[r2SCAN+rVV10] anatase TiO2 with 1 Be for Ti and 1 O vacancy in 8 formula units, lowest arrangement found, stress-free, space group P1 (remark: not checked against measurements): average Ti–ligand bond length = 1.916 angstrom, effective number of neighbours coordinating titanium = 5.3, average Be–ligand bond length = 1.640 angstrom, effective number of neighbours coordinating beryllium = 3.9
[transition-state theory on r2SCAN+rVV10] clean Mo(110), reaction HfCp2Cl2 → C10H9Cl2Hf* + H* (by C-H scission; HfCp2Cl2 = dichlorobis(cyclopentadienyl)hafnium), 1.12 nm² surface unit cell, gas-phase pressure of 10 Pa (remark: this method missed its lab check on sticking probabilities; from a constrained structure, not a true saddle; with estimated vibrations): log10 k_r (reverse reaction, k_r in s⁻¹) at 250 °C = -6.3, log10 γ (γ = reaction probability per collision) at 250 °C = 0.0
[HSE06 on r2SCAN geometries] amorphous indium gallium zinc oxide with an atomic ratio of In:Ga:Zn = 4:2:3, O atom (bonded to 2 In and 2 Zn; 3.85 Å from the defect) at an O vacancy (charge 0; the missing O was bonded to 2 In and 2 Ga; nearest metals Ga at 1.5 Å, Ga at 1.9 Å, In at 2.4 Å, In at 2.5 Å and Zn at 3.5 Å) (remark: such values missed their lab check; a learned potential made the glass; it may ionize in a larger cell): ¹⁷O quadrupolar coupling constant C_Q = -2.09 MHz
[RPBE//PBE0-D3(BJ)] gas-phase reaction Ru(CH2CHCH2)2(cod) → Ru(CH2CHCH2)(cod) + CH2CHCH2, cod: 1,5-cyclooctadiene (remark: not checked against measurements): 298 K enthalpy of reaction = 150.7 kJ/mol
[HSE06] wurtzite GaN alloyed with Be at 8.33% of the metal sites and O at 8.33% of the non-metal sites, zero stress, one Ga44Be4N44O4 special quasirandom structure (SQS), single-domain (remark: not checked against measurements): piezoelectric tensor component e33 = 1.00 C/m², piezoelectric tensor component e31 = -0.03 C/m², piezoelectric tensor component e15 = -0.14 C/m², effective piezoelectric stress coefficient e31,f of a clamped film = -0.24 C/m²
[transition-state theory on HSE06-D3(BJ)//r2SCAN+rVV10] Si(100) (2×1) reconstructed surface with every dimer atom capped by one H, reaction Mo(NMe2)4 → Mo(NMe2)3* + NMe2* (opening one of the surface's Si-Si bonds; Mo(NMe2)4 = tetrakis(dimethylamido)molybdenum), 1.18 nm² surface unit cell, gas-phase pressure of 10 Pa (remark: r2SCAN+rVV10 missed its lab check on sticking probabilities; a higher saddle may lie on the way; a structure isn't fully relaxed; an electron probably moves on adsorption; an unconfirmed saddle; with estimated vibrations): log10(k/s⁻¹) from the adsorbed state at 250 °C = 2.4
[binary-encounter-Bethe (BEB) theory on Hartree-Fock orbitals with an ωB97M-V threshold] gaseous MnO(OH)2, name: dihydroxooxomanganese (remark: not checked against measurements; its ionization threshold is unsure; Hartree-Fock's electronic state may differ from DFT's): peak total electron-impact ionisation cross-section = 7.40 Å², electron energy at the peak of the ionisation cross section = 105 eV
[LAK on r2SCAN geometries] amorphous In-Ga-Zn oxide (In:Ga:Zn = 1:3:2), O atom (bonded to 1 In, 1 Ga and 1 Zn at 1.82 to 2.03 Å), defect-free, quenched sample 1 (remark: such values missed their lab check; a learned potential made the glass): ¹⁷O quadrupolar coupling constant C_Q = 4.97 MHz
[PBE0-D3(BJ)//ωB97X-D3(BJ)] the gas-phase dissociative ionization e⁻ + B(OMe)2 → B(OMe) + OCH3⁺ (rearranged) + 2 e⁻ (remark: not checked against measurements): thermodynamic threshold (T = 0 K) = 11.09 eV
[r2SCAN+rVV10] amorphous HfO2 with 6.7 OH per nm², WF6 adsorbed, 1.19 nm² cell (remark: not checked against measurements; includes a rearrangement of the surface; one patch of a glass that a learned potential made): adsorption energy for molecular (undissociated) adsorption, negative if favourable = -2.47 eV
[PBEsol] wz-GaN with a cation-site Lu concentration of 8.33%, film orientation (0001), +1% biaxial strain, Ga44Lu4N48 simulation cell, one quasi-random structure (remark: not checked against measurements): k_t² = 4.0 %
[r2SCAN+rVV10//rev-vdW-DF2] (CH3)2NNH2 on the mixed hafnium/nitrogen-terminated HfN (100) surface (remark: the same calculation in rev-vdW-DF2 missed its lab check; the program warned about an electronic state): ΔE_ads (negative for stable adsorption) = -1.62 eV, formation energy referenced to gas-phase CH4, NH3 and H2 = 2.13 eV